orthorhombic Ca2Pt3Au4 (Fmmm) by DFT-r2SCAN → absorption of a small sphere in water (400 to 700 nm) 18 μm²/μm³, absorption of a small sphere in water (700 to 1350 nm) 4.6 μm²/μm³
CaPd5P (P4/mmm) by DFT-r2SCAN → absorption of a small sphere in water (400 to 700 nm) 17 μm²/μm³, absorption of a small sphere in water (700 to 1350 nm) 4.7 μm²/μm³
tetragonal NbRhPdAu (I-4m2) by DFT-r2SCAN → absorption of a small sphere in water (400 to 700 nm) 8.0 μm²/μm³, absorption of a small sphere in water (700 to 1350 nm) 3.0 μm²/μm³
tetragonal HfZr2Pd (P4/mmm) by DFT-r2SCAN → absorption of a small sphere in water (400 to 700 nm) 17 μm²/μm³, absorption of a small sphere in water (700 to 1350 nm) 3.8 μm²/μm³
hexagonal ScAuSi (P63mc) by DFT-r2SCAN → absorption of a small sphere in water (400 to 700 nm) 9.5 μm²/μm³, absorption of a small sphere in water (700 to 1350 nm) 2.5 μm²/μm³
tetragonal Ca4SiSb (P4/mmm) by DFT-r2SCAN → absorption of a small sphere in water (400 to 700 nm) 8.7 μm²/μm³, absorption of a small sphere in water (700 to 1350 nm) 2.7 μm²/μm³
monoclinic Hf4Co2AsP (Pm) by DFT-r2SCAN → absorption of a small sphere in water (400 to 700 nm) 14 μm²/μm³, absorption of a small sphere in water (700 to 1350 nm) 6.1 μm²/μm³
orthorhombic HfTi3 (Pmmn) by DFT-r2SCAN → absorption of a small sphere in water (400 to 700 nm) 12 μm²/μm³, absorption of a small sphere in water (700 to 1350 nm) 3.8 μm²/μm³
tetragonal CoPd3Pt4 (I4/mmm) by DFT-r2SCAN → absorption of a small sphere in water (400 to 700 nm) 12 μm²/μm³, absorption of a small sphere in water (700 to 1350 nm) 2.5 μm²/μm³
Zr6In2H (Fm-3m) by DFT-r2SCAN → absorption of a small sphere in water (400 to 700 nm) 15 μm²/μm³, absorption of a small sphere in water (700 to 1350 nm) 4.8 μm²/μm³
cubic MgFeRhIr (F-43m) by DFT-r2SCAN → absorption of a small sphere in water (400 to 700 nm) 11 μm²/μm³, absorption of a small sphere in water (700 to 1350 nm) 3.7 μm²/μm³
hexagonal Mg3NiPt2In3 (P-62m) by DFT-r2SCAN → absorption of a small sphere in water (400 to 700 nm) 19 μm²/μm³, absorption of a small sphere in water (700 to 1350 nm) 3.4 μm²/μm³